First-principles data

trigonal MnAg₂Rb₃Br₈ in P3̄m1 / r²SCAN+U+rVV10 / mean atomic volume: 33.2 Å^3/atom